BaGeTe₂ (R3̄m, no. 166) | PET-MAD-S 1.6 (machine-learned potential) | lowest zone-center optical phonon frequency (negative if imaginary): 31.04 cm⁻¹
yttrium gallium nitride (Y₄GaN₅) (Immm, no. 71) | r2SCAN | lowest zone-center optical phonon frequency (negative if imaginary): -237.8 cm⁻¹
rocksaline MgMoN₂, (101̄0) biaxial strain, ε = +4.5% | PET-OMAD-S (machine-learned potential) | lowest zone-center optical phonon frequency (negative if imaginary): 97.44 cm⁻¹
intermetallic Zr₂Co₂Ag (Immm, no. 71), cell parameters taken from Zr₂Co₂Cu | HSE06 | lowest zone-center optical phonon frequency (negative if imaginary): 126.4 cm⁻¹